Calculations on β-Si₃N₄ with optB88-vdW//rev-vdW-DF2 (remark: not checked against measurements; has imaginary modes) yield a free energy of formation at 200 °C from solid silicon and N₂ gas at 1 bar, with harmonic phonons of -0.926 eV atom⁻¹, a free energy of formation at 300 °C from solid silicon and N₂ gas at 1 bar, with harmonic phonons of -0.870 eV atom⁻¹ and a free energy of formation at 400 °C from solid silicon and N₂ gas at 1 bar, with harmonic phonons of -0.814 eV atom⁻¹.
With r²SCAN+rVV10, we obtain for HBr adsorbate on the clean (110) surface of tungsten (coverage 0.88 per nm², reacted: split into Br (on W) and H (on W), 1 Br-H bond opened) (remark: this method missed its lab check; other products may be lower) a ΔE_ads, reactive, from the gas phase (exothermic < 0) of -3.29 eV.
With ωB97M-V/SMD//B3LYP-D4, we obtain for the breaking of the silicon-hydrogen bond in Si(GeH₃)(SiH₃)(OH)-H (a molecular model of SiGe) by the F⁻ ion in water (3 additional explicit H₂O, etchant at 1 mol L⁻¹, associative reaction path) (remark: this method missed its lab check; no saddle was found, so a constrained structure stands in for it) a relative free energy of TS2 at 25 °C (Si-H cleavage, separated reactants taken as zero) of 82.9 kJ/mol.
With LAK, we obtain for anti-NiAs-type RhB (r2SCAN-optimized geometry) a product of bulk resistivity and electron mean free path for current along a, with constant mean free path of 23.2 ×10⁻¹⁶ Ω m², a ρ₀λ product along c (constant mean free path approximation) of 13.4 ×10⁻¹⁶ Ω m² and a resistivity-mean free path product ρλ in the constant-λ approximation (from the orientationally averaged conductivity) of 18.7 ×10⁻¹⁶ Ω m².